First-principles data

When trigonal Sr₂BaAs₂ (P3̄m1) is calculated with DFT-LDA, the total (electronic + ionic) dielectric constant is 16.7.